12H-CdI2 (P-3m1), sheet, 3 layers by HSE06+D3 → electron affinity χ 3.65 eV
SnTiO₃ (P2₁/m), (010) face, 7.5 Å film by optB86b-vdW → electron affinity χ 3.38 eV
digallium trisulfide, Co replacing Ga (6-fold site) in a sheet, 1 in 16 by SG4 → electron affinity χ 4.86 eV
Ge2SeTe (Pmc21), sheet, 1 layer by SCAN (remark: doubtful) → electron affinity χ 3.42 eV
ordered Ga₀.₂Al₀.₈P₀.₂As₀.₈ (Cm), (010) face, 4.0 Å film by HISS → electron affinity χ 3.48 eV
ordered BiSbTe₁.₅Se₁.₅, 2D form by WC → electron affinity χ 4.94 eV
divanadium pentoxide (C2/m), 2D form, 2 layers by rVV10 → electron affinity χ 6.96 eV; vs experimental value: V2O5 (Pmmn): electron affinity 6.46 eV
HfPt2Se3Te3 (Cm), sheet, 1 layer by HSE06+D3(BJ) (remark: doubtful: this k-mesh is coarse for a metal) → electron affinity χ 4.30 eV